Simulation summary

r²SCAN run on monoclinic CsAlSe2 (space group C2/c, No. 15) finished: formation energy per atom = -1.40 eV atom⁻¹